We ran SevenNet-l3i5 (machine-learned potential) on Zr4N3O (space group Cmmm) (remark: without LO-TO splitting) and found that its top zone-centre optical mode is 518 cm-1.